Simulation summary

AgZnGaSe3 (Cm) by DFT-PBEsol (remark: without LO-TO splitting) => highest zone-center phonon frequency 262 cm-1
intermetallic NbW2Au3 (P4/mmm, #123) by DFT-PBEsol (remark: without LO-TO splitting) => highest zone-center phonon frequency 198 cm-1
intermetallic TiRh5 (Cmmm, #65), under 5 GPa by PET-MAD-S 1.6 (machine-learned potential) (remark: without LO-TO splitting) => highest zone-center phonon frequency 256 cm-1
barium scandium bismuth oxide (Ba2ScBiO6) (R-3, #148), biaxially strained by +2% in the (0001) plane, cell otherwise fixed by DFT-HSE06 (remark: without LO-TO splitting) => highest zone-center phonon frequency 687 cm-1
vanadium silicide (VSi2) (Fddd, #70), (100)-plane biaxial strain: -1% by DFT-r2SCAN (remark: without LO-TO splitting) => highest zone-center phonon frequency 497 cm-1
TiNBr (R-3m) by DFT (LDA) (remark: without LO-TO splitting) => highest zone-center phonon frequency 636 cm-1
ordered In0.75Al0.25P (R3m, #160) by DFT-HSE06 (remark: without LO-TO splitting) => highest zone-center phonon frequency 441 cm-1
C11b Cr2Al, uniaxial strain ε = +1% along [100] by DFT (LDA) (remark: without LO-TO splitting) => highest zone-center phonon frequency 403 cm-1
TiRuAl2 (F-43m) by DFT-PBEsol (remark: without LO-TO splitting) => highest zone-center phonon frequency 380 cm-1
lutetium tungsten oxide (LuWO4) (P2/c, #13), (010)-plane biaxial strain: +0.8% by DFT-PBEsol (remark: without LO-TO splitting) => highest zone-center phonon frequency 815 cm-1
intermetallic ZrTi2CuCd2 (I4/mmm, #139), lattice parameters set to ZrTi2CuIn2 values by MACE-MPA-0 (machine-learned potential) (remark: without LO-TO splitting) => highest zone-center phonon frequency 194 cm-1
ReSSe (P3m1, #156) by rVV10 (remark: without LO-TO splitting) => highest zone-center phonon frequency 346 cm-1
rutile SnO2, (100)-plane biaxial strain: +3% by DFT-PBEsol (remark: without LO-TO splitting) => highest zone-center phonon frequency 708 cm-1; vs experimental value: unstrained SnO2 (rutile, P42/mnm): highest zone-centre phonon = 782 cm⁻¹ (single crystal, B2g, Raman active)
Na2TlPSe4 (I-42m) by DFT (LDA) (remark: without LO-TO splitting) => highest zone-center phonon frequency 414 cm-1
intermetallic Zr4AgZn (P4/mmm, #123) by DFT-PBEsol (remark: without LO-TO splitting) => highest zone-center phonon frequency 200 cm-1
palladium nickel oxide (PdNiO2) (R-3m, #166), biaxially strained by +1% in the (0001) plane, cell otherwise fixed by DFT-PBEsol (remark: without LO-TO splitting) => highest zone-center phonon frequency 611 cm-1